First-principles data

When ordered CuIn0.5Al0.5Se2 (I-4) is calculated with r2SCAN+rVV10, the formation enthalpy is -0.6 eV atom⁻¹.